crystal, space group, system, theory, remark, result
InAs(110) surface without adsorbates, -, "reaction Si2H6(g) → SiH3* + SiH3* (dissociative adsorption; SiH3 goes to the In atom and SiH3 to the As atom) at two bonded surface atoms (bare In and bare As), lateral cell area of 1.57 nm²", transition-state theory on RPBE//r2SCAN+rVV10, r2SCAN+rVV10 missed its lab check on barriers, "base-10 logarithm of the per-site rate (s⁻¹, per free site) of barrier crossing from the gas at 1 Torr and 400 °C -10.2; base-10 logarithm of the per-site rate (s⁻¹, per free site) of barrier crossing from the gas at 1 Torr and 550 °C -7.9; base-10 logarithm of the per-site rate (s⁻¹, per free site) of barrier crossing from the gas at 1 Torr and 700 °C -6.3"
Mo3Al, Pm-3n, "antimony diffusing by the vacancy mechanism, initial configuration Sb on Mo site plus V(Mo), ground-state pair has Sb shifted to the Al site", DFT-r2SCAN, not checked against measurements; the host rearranges differently round the pair and the lone vacancy, solute–vacancy binding enthalpy at 0 K (positive when the pair is bound) 1.78 eV
monoclinic Ga2O3, -, "complex formed by zirconium substituting for gallium and a gallium vacancy, at Ga sites with 4 O neighbors (average 1.84 Å) and 4 O neighbors (average 1.84 Å), spin moment 2 μB in the 0 charge state and 1 μB in the -1 charge state", DD-r2SCAN, "it has rearranged away from the named sites; one charge is never the lowest (negative U); the host also self-traps holes; from an extrapolated curve; such barriers missed their lab check, and real ones can be far lower", "classical h⁺ capture barrier (CCD curve crossing, q_initial = -1) 0.40 eV"
alpha-SnO, P4/nmm, "complex formed by yttrium substituting for tin and yttrium substituting for tin, charge +2, atom: Y with 5 O at 2.12 to 2.25 Å, part of the defect", PBEsol ΔSCF on r2SCAN geometries, "such values missed their lab check, which had only other elements; less sure, as charge may have moved towards the hole", ΔE_B(Y 3d) relative to Y_Sn (q = +1) -0.48 eV